C₅H₅N on bare Ag(111), 0.87 intact molecules per nm² by r²SCAN+rVV10 -> net atoms-in-molecules (Bader) charge on the adsorbate 0.05 e, change in surface work function due to the adsorbate -1.20 eV
HCOOH on CH2CHCH2-precovered Ir(111) (2.9 CH2CHCH2/nm²), slab area 1.03 × 10⁻¹⁴ cm² per cell by rev-vdW-DF2 -> net QTAIM charge on the adsorbate -0.06 e, ΔΦ (after minus before adsorption) -0.25 eV, largest harmonic frequency of the adsorbed species 2959 cm⁻¹
atomic I adsorbed on Al-terminated θ-CuAl2(001) precovered with 15.7 Al per nm², slab area 1.46 × 10⁻¹⁴ cm² per cell by rev-vdW-DF2 -> net QTAIM charge on the adsorbate -0.70 e, ΔΦ (after minus before adsorption) 0.31 eV, largest harmonic frequency of the adsorbed species 125 cm⁻¹
Al(N(CH3)2)2 adsorbed on Al/Co-terminated CoAl(110) precovered with 14.3 Al per nm², slab area 0.91 × 10⁻¹⁴ cm² per cell by rev-vdW-DF2 -> net QTAIM charge on the adsorbate -0.64 e, ΔΦ (after minus before adsorption) -1.17 eV, largest harmonic frequency of the adsorbed species 2987 cm⁻¹
ZrHI3 on the Al-terminated (110) surface of D0₂₃ ZrAl3 by rev-vdW-DF2 -> net QTAIM charge on the adsorbate -1.23 e, ΔWF on adsorption, 1.47 nm² per adsorbate 0.10 eV, largest harmonic frequency of the adsorbed species 1304 cm⁻¹
Al(C2H5)3 adsorbed on Al-terminated Al3Ti(110) precovered with 2.9 N(CH3)2 per nm², 1.4 nm² cell by rev-vdW-DF2 (remark: it may split as it lands) -> net QTAIM charge on the adsorbate -0.26 e, ΔΦ (after minus before adsorption) 0.39 eV, largest harmonic frequency of the adsorbed species 3018 cm⁻¹
CF2 on Pt(111) bearing a (2×2) quarter layer of O at fcc sites, 0.94 intact molecules per nm² by r²SCAN+rVV10 (remark: at best metastable, as a reacted form is lower in r2SCAN+rVV10; a bond of the surface opens) -> net atoms-in-molecules (Bader) charge on the adsorbate 0.57 e, change in surface work function due to the adsorbate 0.41 eV
W(NtBu)2(NMe2)2 adsorbed on chlorinated rutile TiO2(110), with 2.6 terminal Cl and 2.6 bridging Cl per nm², 0.44 intact molecules per nm² by r²SCAN+rVV10 (remark: the gap nearly closes, so it's sensitive to the cell and method) -> net atoms-in-molecules (Bader) charge on the adsorbate 0.45 e, ΔE_vac on adsorption -1.17 eV, unsigned net spin moment of the adsorbate by Hirshfeld population analysis 0.48 μ_B
AlI3 adsorbed on Al/Ni-terminated NiAl(110) precovered with 1.2 iPr-dad per nm², 1.64 nm² cell, iPr-dad: 1,4-diisopropyl-1,4-diazabutadiene by rev-vdW-DF2 (remark: an adsorbed state may be short-lived) -> net QTAIM charge on the adsorbate -0.17 e, ΔΦ (after minus before adsorption) 0.57 eV, largest harmonic frequency of the adsorbed species 304 cm⁻¹
NH2 adsorbed on the bare (111) surface of Si in a (2×2) adatom plus rest-atom reconstruction, 0.65 intact molecules per nm² by r²SCAN+rVV10 (remark: the gap nearly closes, so it's sensitive to the cell and method; some Bader basins are ill defined) -> net atoms-in-molecules (Bader) charge on the adsorbate -0.78 e
SiHCl2 adsorbate on tetragonal MoSi2(112) (Si termination) precovered with C6H6 at 1.8 nm⁻², slab area 1.65 × 10⁻¹⁴ cm² per cell by rev-vdW-DF2 -> net QTAIM charge on the adsorbate -0.54 e, ΔΦ (after minus before adsorption) 0.23 eV, largest harmonic frequency of the adsorbed species 1349 cm⁻¹
HCO* on Si-terminated HfSi(210) (cell axes b < c < a) by rev-vdW-DF2 -> net QTAIM charge on the adsorbate -1.54 e, ΔWF on adsorption, 1.07 nm² per adsorbate 0.28 eV, largest harmonic frequency of the adsorbed species 2719 cm⁻¹
Mo(CO)* on C-precovered Mo(110), 11.6 C nm⁻², slab area 1.12 × 10⁻¹⁴ cm² per cell by rev-vdW-DF2 (remark: the surface itself rearranges; the layer rearranges into a lower form than its reference; the layer has a lower arrangement that the search missed; the search may have missed a lower arrangement of the layer; may include a further rebuilding of the surface) -> net QTAIM charge on the adsorbate 0.15 e, ΔΦ (after minus before adsorption) 0.24 eV, largest harmonic frequency of the adsorbed species 1572 cm⁻¹
SiHCl2 adsorbate on a tetragonal WSi2(112) slab with Si termination and a pre-existing Br adlayer of 6.4 atoms nm⁻², slab area 1.24 × 10⁻¹⁴ cm² per cell by rev-vdW-DF2 (remark: the surface itself rearranges; the layer rearranges into a higher form than its reference, and a lower one may exist; the layer has a lower arrangement that the search missed) -> net QTAIM charge on the adsorbate -0.07 e, ΔΦ (after minus before adsorption) -0.06 eV, largest harmonic frequency of the adsorbed species 2129 cm⁻¹
SiH2Cl adsorbed on Si-terminated Mo3Si(110) precovered with 17.7 F per nm², 1.35 nm² cell by rev-vdW-DF2 (remark: the surface itself rearranges) -> net QTAIM charge on the adsorbate 0.25 e, ΔΦ (after minus before adsorption) -0.32 eV, largest harmonic frequency of the adsorbed species 2189 cm⁻¹
SiH2CH3/PtSi(011) (b < a < c setting, Si-terminated) with 17.7 Pt/nm² preadsorbed, slab area 1.58 × 10⁻¹⁴ cm² per cell by rev-vdW-DF2 (remark: an adsorbed state may be short-lived) -> net QTAIM charge on the adsorbate 0.68 e, ΔΦ (after minus before adsorption) -0.33 eV, largest harmonic frequency of the adsorbed species 3029 cm⁻¹